Computed values

## a-InGaO (In:Ga = 1:1), O atom (neighbours Ga at 1.84 Å (which has 4 O), Ga at 1.88 Å (3 O), In at 2.17 Å (6 O); 2.49 Å from the defect) at an O vacancy (charge 0; the missing O was bonded to 1 In and 2 Ga; nearest metals Ga at 1.5 Å, In at 1.6 Å, Ga at 2.6 Å, Ga at 3.3 Å and In at 3.4 Å), 1 eV broadening, energy scale calibrated to ZnO's measured peak
LAK with a full core hole on r2SCAN geometries results
remark: not checked against measurements; a learned potential made the glass
σ_peak (O K-edge absorption, 1st of 2 peaks): 0.86 Mb
oxygen K-edge photoabsorption cross section at peak 2 of 2: 0.87 Mb

## a-InZnO (In:Zn = 1:3), Zn atom (bonded to 4 O; 3.87 Å from the defect) at an O vacancy (charge 0; the missing O was bonded to 1 In and 3 Zn; nearest metals In at 1.7 Å, Zn at 1.8 Å, Zn at 2.1 Å, Zn at 2.5 Å and In at 3.3 Å)
LAK on r2SCAN geometries results
remark: such values missed their lab check; a learned potential made the glass; it may ionize in a larger cell; the sign means little, as η is near 1
⁶⁷Zn quadrupole coupling C_Q (eQV_zz/h): 26.4 MHz

## exit-channel complex of the gas-phase MoO₂F₂ + BCl₃ → MoO₂ClF + BCl₂F ligand exchange, singlet
PBE0-D3(BJ)//ωB97X-D3(BJ) results
remark: not checked against measurements
relative enthalpy at 298 K (vs. separated reactants): -65.2 kJ mol⁻¹

## gaseous TeI2, name: tellurium diiodide
G0W0@ωB97X-D3(BJ)//ωB97X-D3(BJ) results
remark: not checked against measurements
E_B of occupied level 8 (numbered from the HOMO, degenerate levels grouped): 21.4 eV
E_B of occupied level 9 (numbered from the HOMO, degenerate levels grouped): 22.6 eV

## zircon (ZrSiO₄), Zr monovacancy next to P on the Si site (V_{Zr}–P_{Si}), charge 0, spin 1/2, about C1 symmetry, nucleus: Zr with 8 O at 2.12 to 2.28 Å, 4.22 Å from the atom with the most spin
DFT-HSE06 results
remark: this charge is never the stable one; the isotropic part is numerically unsure by about 3 MHz; the isotropic part lacks core polarization
a_iso(⁹¹Zr): 0.82 MHz

## orthorhombic HfO₂ [No. 29], H interstitial defect next to C on the O site (Hᵢ–C_{O}), charge 0, spin 1/2, on the O site with 3 Hf at a mean 2.10 Å, about C1 symmetry, nucleus: Hf with 6 O at 2.07 to 2.22 Å, 1 C at 2.14 Å and 1 H at 2.55 Å, 2.14 Å from the atom with the most spin
PBEsol on HSE06 geometries results
remark: this charge is never the stable one; the electron may be partly the host's own; the isotropic part lacks core polarization
isotropic hyperfine coupling constant of ¹⁷⁷Hf: -22.3 MHz
dipolar ¹⁷⁷Hf hyperfine coupling constant T (A∥ = a_iso + 2T): 1.07 MHz

## Co(tmeda)Cl₂ + NH₂ → Co(CH₃N(CH₃)CH₂CHN(CH₃)CH₃)Cl₂ + NH₃ (gas-phase abstraction), tmeda: tetramethylethylenediamine
ωB97M-V//ωB97X-D3(BJ) results
remark: this method missed its lab check on transition metals' reaction enthalpies; spin-contaminated
ΔH_r(T = 298 K): -51.0 kJ mol⁻¹
reaction free energy ΔG at 100 °C and 1 bar: -56.7 kJ mol⁻¹
reaction free energy ΔG at 200 °C and 1 bar: -57.9 kJ mol⁻¹
reaction free energy ΔG at 300 °C and 1 bar: -59.0 kJ mol⁻¹
reaction free energy ΔG at 400 °C and 1 bar: -60.1 kJ mol⁻¹

## an O vacancy in amorphous In-Zn oxide (In:Zn = 2:1), 168-atom sample no. 7, Fermi level at the conduction band minimum, against ½O2
HSE06 (relaxed in HSE06) results
remark: a learned potential made the glass; not checked against measurements
formation energy at the most stable site in charge state +2: 1.34 eV

## a-InGaO (In:Ga = 1:5), O atom (bonded to 3 Ga; 3.68 Å from the defect) at an O vacancy with two H 4.2 and 7.2 Å away (charge +2; as one H on metal and a hydroxyl; the missing O was bonded to 3 Ga; the metals nearest to the vacant site are Ga at 1.9 Å, Ga at 2.2 Å, Ga at 2.3 Å, Ga at 3.0 Å and Ga at 3.0 Å)
LAK on r2SCAN geometries results
remark: such values missed their lab check; a learned potential made the glass
¹⁷O quadrupolar coupling constant C_Q: 3.84 MHz

## wurtzite GaN, As interstitial defect (Asᵢ), charge +3, no free-carrier scattering, 1e20 defects/cm³
HSE06 (partly with r2SCAN force constants) + T-matrix and Boltzmann transport results
remark: the same calculation in r2SCAN missed its lab check on dopants that give free carriers; the defect's scattering is probably a little low
mean phonon-defect scattering rate at 1 THz (force-constant perturbation only): 0.13 ns⁻¹
mean phonon-defect scattering rate at 1.5 THz (force-constant perturbation only): 0.92 ns⁻¹
mean phonon-defect scattering rate at 2 THz (force-constant perturbation only): 5.2 ns⁻¹
mean phonon-defect scattering rate at 3 THz (force-constant perturbation only): 72 ns⁻¹
mean phonon-defect scattering rate at 4 THz (force-constant perturbation only): 160 ns⁻¹
mean phonon-defect scattering rate at 6 THz (force-constant perturbation only): 160 ns⁻¹

## MoP [P-6m2], Ga migration by the vacancy mechanism, on P's site, paired with a vacancy of P, rich limits set by the pure elements or spontaneous vacancies, ignoring other compounds
DFT-r2SCAN results
remark: this method missed its lab check; diffusion in real samples may be far faster
activation energy of diffusion with equilibrium vacancies, Mo-rich: 3.75 eV
activation energy of diffusion with equilibrium vacancies, P-rich: 5.16 eV

## low-quartz SiO₂ (0001) surface covered with geminal silanols at 9.7 OH groups per nm², etch step (*O)SiF3 + H(g) → *OH + SiF3(g) (H• breaking the last Si-O back bond, from the O side; once the site has reacted with 1 HF), 1.44 nm² cell
HSE06-D3(BJ)//r2SCAN+rVV10 results
computed HOMO–LUMO gap of the thin slab before the step, including surface states: 7.45 eV
vacuum-referenced highest occupied eigenvalue of the slab prior to the step: -9.12 eV
E_LUMO − E_vac of the slab before reaction: -1.66 eV
computed gap between the highest occupied and lowest unoccupied levels of the thin slab, surface states included, after the step and loss of any gaseous product: 7.43 eV
vacuum-referenced energy of the slab's highest occupied state after reaction and desorption of any volatile product: -9.07 eV
vacuum-aligned lowest unoccupied level of the product slab, free of gaseous products: -1.64 eV

## HfZrO₄ [No. 7], Rh on the Hf site (Rh_{Hf}), net spin 1 μB at charge -2 and 0 μB at charge -3, in a metastable form at charge -2
DFT-HSE06 results
remark: such energies were too low in their lab check
E_em for electron capture at q = -2 (vertical, if radiative): 0.82 eV
E_abs for electron photoemission to the conduction band from q = -3 (vertical): 3.16 eV

## SiO₂ on strained Si₀.₇₅Ge₀.₂₅(001) lattice-matched in plane to Si, Si atom (bonded to 3 Si at 2.35 to 2.43 Å; 2.0 Å from the defect's centre; 6.6 Å into the Si0.75Ge0.25 from the interface) at a Ge vacancy (charge -1; spin moment 1 μB; 7.7 Å into the Si0.75Ge0.25 from the interface) in a stack
PBEsol ΔSCF on HSE06 geometries results
remark: atoms' shifts narrowly missed their lab check; one small model of the interface; the alloy is an ordered stand-in; the mean of any spin-split line; the frozen core made Si's shifts 12% too large in test molecules
Si 2p core-level shift (CLS) referenced to the same atom in the defect-free cell: -0.54 eV

## monoclinic ZrO₂ [No. 14], Y on the Zr site next to C on the O site (Y_{Zr}–C_{O}), charge +2, spin 1/2, on the O site with 3 Zr at a mean 2.09 Å, about C1 symmetry, nucleus: O with 1 C at 1.37 Å, 1 Zr at 2.15 Å and 1 Y at 2.30 Å, 1.37 Å from the atom with the most spin
DFT-HSE06 results
l = 1 component of the spin population in the atom's PAW sphere: 0.089 electrons

## gas-phase protolysis WH2Cp2 + CH3C(O)OH → WH(CH3C(O)O)Cp2 + H2
PW6B95-D3(BJ)//ωB97X-D3(BJ) results
remark: the same calculation in ωB97M-V missed its lab check on transition metals' reaction enthalpies
ΔH_r(T = 298 K): -18.4 kJ mol⁻¹

## Ge(001)-(2×1), bare except at the reaction site, reaction SiH2CH3* → SiH(CH3)* + H* (decomposition of an adsorbed fragment; the group's H moves to a surface Ge atom that is bonded to its site, and its Si atom bonds to a surface Ge atom that is bonded to its site) at neighbouring atoms of two dimers in one row (Ge-SiH2CH3 and Ge-H), 2.56 nm² cell
r2SCAN+rVV10 results
remark: a state with two lone dangling bonds may have a lower, spin-polarized form; the reference surface relaxed to a lower form
zero-point vibrational energy (ZPVE) correction to the reaction energy: -0.02 eV

## F adsorbed on clean Nb(110), coverage 13.0 nm⁻², removal of one surface atom as Nb(g), 0.92 nm² cell
r2SCAN+rVV10 results
remark: not checked against measurements; an upper bound
removal energy of the most easily removed site found, with surface species providing any ligands: 8.90 eV

## amorphous oxide with a metal composition of In:Ga:Zn = 3:2:1, O atom (bonded to 1 In and 2 Ga at 1.84 to 2.19 Å), defect-free, quenched sample 6
DFT-r2SCAN results
remark: such values missed their lab check; a learned potential made the glass
¹⁷O quadrupolar coupling constant C_Q: 5.21 MHz
quadrupole asymmetry parameter η: 0.74

## Cl-covered buckled-dimer Si₀.₅Ge₀.₅(100)-p(2×2) (4.9 Cl per nm², starting from the bare surface), removal of one surface atom as SiCl(g), 1.23 nm² cell
r2SCAN+rVV10 results
remark: not checked against measurements; an upper bound; one random arrangement of the alloy
removal energy of the most easily removed site found, with surface species providing any ligands: 4.95 eV

## surface reaction MoOBr(a) → MoBr(a) + O(a) on the Si termination of Mo₃Si(110) in the presence of 17.7 preadsorbed Si atoms per nm², 1.35 nm² cell
RPBE//rev-vdW-DF2 results
remark: this method puts whole depositions too far uphill; the surface itself rearranges; an adsorbed state may be short-lived; the search may have missed a lower arrangement of the layer
ΔE_rxn (species adsorbed separately): -0.75 eV

## tetragonal InAlP₂ [No. 115], Ce on the Al site (Ce_{Al}), in the growth that favours it most, with chemical potentials relative to the elements of -3.47 eV for Ce and -1.4 eV for Al
r2SCAN with HSE06 band edges results
remark: not checked against measurements
defect formation energy ΔH_D,q (q = +1, E_F = E_V): 1.79 eV
defect formation energy ΔH_D,q (q = 0, E_F = E_V): 2.15 eV
defect formation energy ΔH_D,q (q = -1, E_F = E_V): 4.54 eV
defect formation energy at mid-gap: 2.15 eV

## gaseous SiCl(NH3), name: amminechlorosilicon
G0W0@ωB97X-D3(BJ)//ωB97X-D3(BJ) results
remark: not checked against measurements
E_B of occupied level 1 (numbered from the HOMO, degenerate levels grouped): 6.4 eV
E_B of occupied level 2 (numbered from the HOMO, degenerate levels grouped): 9.2 eV
E_B of occupied level 3 (numbered from the HOMO, degenerate levels grouped): 9.8 eV
E_B of occupied level 4 (numbered from the HOMO, degenerate levels grouped): 11.2 eV
E_B of occupied level 5 (numbered from the HOMO, degenerate levels grouped): 11.5 eV
E_B of occupied level 6 (numbered from the HOMO, degenerate levels grouped): 13.2 eV

## Si-I, Si self-interstitial (Siᵢ), net spin 0 μB at charge +2 and 1 μB at charge +1
DFT-r2SCAN results
remark: one charge is never the lowest (negative U); this method missed its lab check
transition level ε(+1/+2) measured from the VBM: 0.41 eV
transition level ε(+1/+2) measured down from the CBM: 0.36 eV